Computed values

crystal	case	functional	result
transition state of the gas-phase abstraction Co(acac)2 + O → Co(CH3C(O)CHC(CH2)O)(acac) + OH	sextet path; acac: acetylacetonate	ωB97X-D3(BJ)	imag. freq. (abs. value) 1564 cm⁻¹; cobalt–oxygen interatomic distance for the additional bond joining the reactants 1.69 Å; Co-O Mayer bond order (extra bond between the reactants) 1.46; Σq_Hirshfeld (atoms of reactant 1) 0.36 e; sum of atomic spin populations over the first reactant 4.31
transition state for the protolysis reaction HfF4 + CH3C(O)OH → Hf(CH3C(O)O)F3 + HF in the gas phase	singlet reaction channel	ωB97X-D3(BJ)	imag. freq. (abs. value) 155 cm⁻¹; Σq_Hirshfeld (atoms of reactant 1) -0.07 e
first-order saddle point for formation of W(CH2)(CH3)5 and H2 from W(CH3)6 and atomic H via gas-phase abstraction	on the doublet potential energy surface	ωB97X-D3(BJ)	imag. freq. (abs. value) 1417 cm⁻¹; Σq_Hirshfeld (atoms of reactant 1) 0.03 e; sum of atomic spin populations over the first reactant 0.57